Simulation summary

Ga$_{6}$N$_{3}$P$_{2}$As (Pmm2, orthorhombic) by vdW-DF-C09 (remark: doubtful: it includes the strain energy of another functional's geometry) -> ΔH$_{f}$ -0.4 eV/atom
SrLaO$_{2}$Br (I4mm, tetragonal) by PBEsol -> ΔH$_{f}$ -3.0 eV/atom
Ag5Li3 (P4/mmm) by PBEsol -> ΔH$_{f}$ 0.0 eV/atom
ordered NaSbSe$_{0.5}$S$_{1.5}$ (C2/m, monoclinic) by PBEsol -> ΔH$_{f}$ -0.7 eV/atom
Pt8Cu (I4/mmm) by r2SCAN+rVV10 -> ΔH$_{f}$ -0.1 eV/atom
ordered Ga$_{0.5}$Al$_{0.5}$N (P3m1, trigonal), P3m1 chemical order, 38% hetero-pairs by PET-OMAD-S (machine-learned potential) -> ΔH$_{f}$ -1.0 eV/atom
CuLiNaF$_{6}$ (P$\bar{3}$1c, trigonal) by r²SCAN (remark: doubtful: it includes the strain energy of another functional's geometry) -> ΔH$_{f}$ -2.1 eV/atom
Ti$_{2}$SiN (R$\bar{3}$m, rhombohedral) by LDA (remark: doubtful: it includes the strain energy of another functional's geometry) -> ΔH$_{f}$ -1.4 eV/atom
Nb$_{2}$V$_{2}$C$_{3}$ (C2/m, monoclinic) by GAM (remark: doubtful: it includes the strain energy of another functional's geometry) -> ΔH$_{f}$ -0.1 eV/atom
ZnTi2O4 (Cmcm) by r²SCAN -> ΔH$_{f}$ -2.7 eV/atom
Cu$_{7}$Rh$_{3}$ (Cm, monoclinic) by HSE06 (remark: doubtful: it includes the strain energy of another functional's geometry) -> ΔH$_{f}$ 0.0 eV/atom
Ni$_{5}$V (F$\bar{4}$3m, cubic) by HSE06 -> ΔH$_{f}$ 0.2 eV/atom
Ba$_{4}$As$_{2}$O (I4mm, tetragonal) by WC (remark: doubtful: it includes the strain energy of another functional's geometry) -> ΔH$_{f}$ -1.5 eV/atom
In4Al2NAs5 (Pm) by HSE06 (remark: doubtful: it includes the strain energy of another functional's geometry) -> ΔH$_{f}$ -0.3 eV/atom
RhTa (Pmma, orthorhombic) by AM05 (remark: doubtful: it includes the strain energy of another functional's geometry) -> ΔH$_{f}$ -0.4 eV/atom
double perovskite Sr2AlTaO6 (Fm-3m) by LDA (remark: doubtful: it includes the strain energy of another functional's geometry) -> ΔH$_{f}$ -3.5 eV/atom
PbSO$_{3}$ (lead sulphite) (P2$_{1}$/m, monoclinic) by r²SCAN -> ΔH$_{f}$ -1.5 eV/atom [experiment: PbSO3 (phase not stated): formation enthalpy -669.9 kJ/mol (298 K)]
SnZnLi$_{2}$S$_{4}$ (P$\bar{4}$2c, tetragonal) by PBEsol -> ΔH$_{f}$ -0.9 eV/atom
Ru$_{2}$Ta$_{3}$CN$_{4}$ (P3m1, trigonal) by r²SCAN -> ΔH$_{f}$ -0.4 eV/atom
SrCrSi4O10 (P4/ncc) by vdW-DF-cx (remark: doubtful: it includes the strain energy of another functional's geometry) -> ΔH$_{f}$ -2.7 eV/atom
TiMn$_{2}$CoO$_{6}$ (R3, rhombohedral) by LDA (remark: doubtful: it includes the strain energy of another functional's geometry) -> ΔH$_{f}$ -2.3 eV/atom
SnMo$_{4}$STe$_{9}$ (Cm, monoclinic) by LDA (remark: doubtful: it includes the strain energy of another functional's geometry) -> ΔH$_{f}$ -0.2 eV/atom
ordered Mg$_{0.1}$Zn$_{0.3}$Cd$_{0.6}$S$_{0.2}$Te$_{0.8}$ (P1, triclinic) by HSE06 -> ΔH$_{f}$ -0.7 eV/atom
Ca4AuO5 (I4/m) by PBEsol -> ΔH$_{f}$ -2.4 eV/atom
YRh2InGe (P4/nmm) by SCAN (remark: doubtful: it includes the strain energy of another functional's geometry) -> ΔH$_{f}$ -0.9 eV/atom
NiCo$_{4}$Rh$_{3}$ (Pmm2, orthorhombic) by SevenNet-0 (machine-learned potential) -> ΔH$_{f}$ 0.1 eV/atom
Ti2Nb3Ni5 (P4/mmm) by rVV10 (remark: doubtful: it includes the strain energy of another functional's geometry) -> ΔH$_{f}$ -0.2 eV/atom
Mg2NiSe4 (Imma) by LDA -> ΔH$_{f}$ -0.6 eV/atom
Ac$_{2}$SeH$_{4}$ (R$\bar{3}$m, rhombohedral) by TM -> ΔH$_{f}$ -1.1 eV/atom
PbSn2CdS4 (P2/m) by r²SCAN -> ΔH$_{f}$ -0.5 eV/atom
L12 Ir$_{3}$Nb by RPA@r2SCAN -> ΔH$_{f}$ -0.7 eV/atom
PdIn2F5 (P4/mmm) by PBEsol -> ΔH$_{f}$ -1.4 eV/atom